First-principles data

We ran r²SCAN+rVV10 on Zn3Mn2Sb4 (space group P-3m1, #164) and found that its net spin moment is 0.9 μB/atom.